Simulation summary

Compound & Symmetry & System & Theory & Remark & Highest optical phonon frequency at Γ [1/cm] \\
\hline
Ge6SiO8 & F-43m & on the lattice of Sn6SiO8 & DFT-PBEsol & without LO-TO splitting & 757 \\
orthorhombic MgHg3S3Te & Pmn21, No. 31 & - & MACE-MPA-0 (machine-learned potential) & without LO-TO splitting & 281 \\
cubic W3Hg & Pm-3n, No. 223 & - & SevenNet-0 (machine-learned potential) & without LO-TO splitting & 243 \\
trigonal Sn6O & P-31m, No. 162 & - & PET-OMAD-S (machine-learned potential) & without LO-TO splitting & 137 \\